DFT results

| formula | space group | theory | result |
|---|---|---|---|
| C10H13ClN3O3P | P-1 | r²SCAN+rVV10 | energy above hull 268 meV/atom; cohesive energy 4.70 eV/atom; density 1.56 g/cm³ |
| Cs2CoF4 | I4/mmm | r²SCAN+U | mean Bader charge (Cs) 0.91 e; mean Bader charge (Co) 1.53 e; mean Bader charge (F) -0.83 e |
| Ta2V3Pt | P63/mmc | r²SCAN | elastic constant (C11) 359 GPa; elastic constant (C12) 167 GPa; elastic constant (C13) 157 GPa; elastic constant (C33) 430 GPa; elastic constant (C44) 99.8 GPa |
| Ag5Bi2F12 | C2/m | r²SCAN | nearest neighbours (Ag–F) 2.15 Å; nearest neighbours (Bi–F) 2.27 Å |
| Rb3K2TlF6 | C2/m | r²SCAN | electrons per atom (filled shells, Rb 4p) 6.0; band centre from the valence band top (filled shells, Rb 4p) -8.82 eV; electrons per atom (filled shells, K 3p) 6.0; band centre from the valence band top (filled shells, K 3p) -11.31 eV; electrons per atom (filled shells, Tl 6s) 1.8; band centre from the valence band top (filled shells, Tl 6s) -2.59 eV |
| MgPt6Ga8 | R-3 | r²SCAN | electrons per atom (filled shells, Pt 5d) 9.0; band centre from the Fermi level (filled shells, Pt 5d) -3.94 eV; electrons per atom (filled shells, Ga 4s) 1.1; band centre from the Fermi level (filled shells, Ga 4s) -7.24 eV; electrons per atom (filled shells, Ga 4p) 2.1; band centre from the Fermi level (filled shells, Ga 4p) -4.22 eV |
| AgMg2InS4 | Cm | r²SCAN | electron density of states mass 0.24 m_e; effective density of conduction states at 300 K 2.9e+18 per cm³; distance to the next conduction band 1.76 eV; hole mass 1.1 m_e; hole density of states mass 2.8 m_e; effective density of valence states at 300 K 1.2e+20 per cm³ |
| K3Ho3NpS8 | R-3m | r²SCAN+rVV10 | electron density of states mass 7.6 m_e; effective density of conduction states at 300 K 5.2e+20 per cm³; distance to the next conduction band of its spin 0.04 eV; hole mass 9.2 m_e; hole density of states mass 6.7 m_e; effective density of valence states at 300 K 4.3e+20 per cm³ |
| BaPd2Ga2 | I4/mmm | r²SCAN | electrons per atom (filled shells, Ga 4p) 2.1; band centre from the Fermi level (filled shells, Ga 4p) -2.98 eV |
| HoPdZn | P-62m | r²SCAN | mean Bader basin volume (Ho) 16.3 Å³; mean Bader basin volume (Pd) 23.6 Å³; mean Bader basin volume (Zn) 17.3 Å³ |
| BaRh5Sb2 | Immm | r²SCAN | resistivity times mean free path along worst axis 19.8 ×10⁻¹⁶ Ω m² |
| SrInF5 | C2/c | r²SCAN | nearest neighbours (In–F) 2.14 Å; nearest neighbours (Sr–F) 2.52 Å |